Crystal & Space group & Theory & Calculated E$_{gap}$ [eV] \\
\hline
NaAmSe$_{2}$ & R$\bar{3}$m & r²SCAN+rVV10 & 0.0 \\
Mn2HfSe6 & C2/m & DFT-HSE06 & 0.3 \\
Tl$_{2}$Ba(SeO$_{3}$)$_{2}$ & R$\bar{3}$m & DFT-HSE06 & 4.7 \\
C$_{10}$H$_{22}$Cl$_{6}$Ga$_{2}$Se$_{2}$ & P$\bar{1}$ & DFT-HSE06 & 5.6 \\
Na2HgO2 & I4/mmm & DFT-HSE06 & 3.0 \\
IrNb$_{3}$S$_{6}$ & P6$_{3}$22 & DFT-HSE06 & 0.0 \\
RbScSnBr$_{6}$ & P312 & DFT-HSE06 & 3.6 \\
RbNa$_{2}$Te$_{4}$ & C2/c & r²SCAN+rVV10 & 0.0 \\
KScSiS4 & P21 & DFT-HSE06 & 3.4 \\
C$_{6}$H$_{16}$O$_{4}$SSn & P$\bar{1}$ & DFT-HSE06 & 6.2 \\
Mn$_{2}$VS$_{4}$ & P$\bar{1}$ & DFT-HSE06 & 0.0 \\
Ti10Si7 & P-31m & DFT-r2SCAN & 0.0 \\
MgZn$_{3}$Sb$_{3}$ & R$\bar{3}$ & DFT-HSE06 & 0.0 \\
SrGa$_{4}$S$_{7}$ & Pmn2$_{1}$ & DFT-HSE06 & 3.8 \\
Ce$_{3}$UO$_{8}$ & R$\bar{3}$m & DFT-HSE06 & 0.0 \\
NaAcTe$_{2}$O$_{8}$ & I$\bar{4}$ & DFT-HSE06 & 4.3 \\
Pd7SbP2 & I4/mmm & DFT-r2SCAN & 0.0 \\
Ga$_{2}$Se$_{2}$S & Cc & DFT-HSE06 & 2.6 \\
TaCrMnGa & F$\bar{4}$3m & DFT-HSE06 & 0.7 \\
TiBrCl$_{2}$ & Amm2 & DFT-HSE06 & 2.5 \\
C$_{32}$H$_{24}$N$_{2}$O$_{14}$Rh$_{2}$ & P$\bar{1}$ & DFT-HSE06 & 2.1 \\
Ba$_{3}$SrSn$_{4}$O$_{12}$ & Pmmm & DFT-HSE06 & 2.6 \\
LiUZrS$_{4}$ & Imma & DFT-r2SCAN & 0.0 \\
Nb$_{2}$NiS$_{4}$ & Pnnm & DFT-r2SCAN & 0.0 \\